Simulation summary

We ran r2SCAN+rVV10 on the reaction Si-F + H2S → Si-SH + HF of one molecule with one Si-F bond in amorphous silicon oxyfluoride (SiOF) whose F atomic fraction is 7% (represented by Si36F8O68) (one 1.58 Å bond sampled as typical, leaving F initially bonded to 1 Si, attacked Si lying 1.58 Å from its F neighbour and 1.61, 1.61 and 1.61 Å from its three O neighbours) (remark: the glass is a bond-switching model) and found that its ΔZPE of the pre-reaction complex (vs. free molecule + bare glass) is 0.11 eV, its zero-point energy correction to the transition-state energy relative to the free gas and the empty glass is 0.01 eV and its reaction zero-point correction ΔZPE (vs. free gas and empty glass, by-product outgassed) is 0.03 eV.
When the reaction Se-Se + HCl → Se-Cl + H-Se of one molecule with one Se-Se bond in non-crystalline As2Se3 (at one typical 2.35 Å bond, attacked Se bonded to 1 Se and 1 As, leaving Se bonded to 1 Se and 1 As at 103° to the bond) is calculated with r2SCAN+rVV10 (remark: a learned potential made the glass), the ΔZPE of the pre-reaction complex (vs. free molecule + bare glass) is 0.03 eV and the ZPE correction to ΔE_rxn (relative to the separated gas molecule and glass) is 0.05 eV.
When the reaction Si-O + HBr → Si-Br + H-O of one molecule with one Si-O bond in SiOCN glass (H atomic fraction 11%, model stoichiometry Si40O40N18C10H14) (for cleavage of one 1.63 Å bond selected for a low transition-state energy, where the attacked Si has 4 O neighbors and the departing O has 2 Si neighbors, with an Si–O–Si angle of 144°) is calculated with r2SCAN+rVV10 (remark: the glass is a bond-switching model), the ΔZPE of the pre-reaction complex (vs. free molecule + bare glass) is 0.04 eV and the ZPE correction to ΔE_rxn (relative to the separated gas molecule and glass) is 0.14 eV.